First-principles data

α-cristobalite SiO₂(101) surface with a single-silanol density of 4.9 nm⁻², reaction O-SiMe3* + ZrCp(NMe2)3 → O-Zr(C5H5)(NMe2)2* + SiMe3(NMe2) (inhibitor's displacement; following O-H* + SiMe3(NMe2) → O-SiMe3* + HNMe2; the grafted Si is bonded to one O of the surface), 1.63 nm² cell; RPBE//r2SCAN+rVV10 (remark: not checked against measurements); adsorption energy of the reactant before it reacts (negative values mean binding) 0.52 eV; ΔE_rxn from the separated reactants to the separated products -0.13 eV; energy of reaction from isolated reactants to isolated products, at the best site identified -0.21 eV; reaction energy ΔE, separated reactants → adsorbed products (before desorption) 2.63 eV
hydrogen-passivated silicon (110) surface outside the reaction site, reaction Ge2H6(g) → GeH3* + GeH3* (dissociative adsorption) at two top atoms that surface each other across a trough (bare Si and bare Si), 1.25 nm² cell; RPBE//r2SCAN+rVV10 (remark: not checked against measurements); adsorption energy of the reactant before it reacts (negative values mean binding) 0.24 eV; energy of reaction, from isolated reactants to product -1.52 eV
H-terminated Si(001)-(2×1) except at the reaction site, reaction SiH3CH3(g) → SiH3* + CH3* (dissociative adsorption; SiH3 goes to the Ge atom and CH3 to the Si atom) at neighbouring atoms of two dimers in one row (bare Si and bare Ge), 2.36 nm² cell; r2SCAN+rVV10 (remark: not checked against measurements); adsorption energy of the reactant before it reacts (negative values mean binding) -0.50 eV; energy of reaction, from isolated reactants to product -2.32 eV